Simulation summary

We ran r2SCAN meta-GGA on Zn5Ga7 (C2/m) and found that its Re(ε) at 633 nm is -40 and its imaginary part of the dielectric function at 633 nm is 32.
When tetragonal BaAu3Ga4 (P4/mmm, No. 123) is calculated with r2SCAN meta-GGA, the calculated VBM–CBM gap is 0.00 eV.